Calculated properties

Q: What does r²SCAN+rVV10 on rescaled r²SCAN geometries give for Cl trapped at a vacancy of Pt in PtAl2 (platinum dialuminide) [Fm-3m] (Cl next to 8 Al, including the vacancy's formation, Cl taken from Cl2 gas, removed Pt referred to the pure element) (remark: not checked against measurements)?
A: The E_sol (no ZPE) is 1.95 eV and the zero-point-corrected dissolution energy (zero-point term from r²SCAN) is 1.95 eV.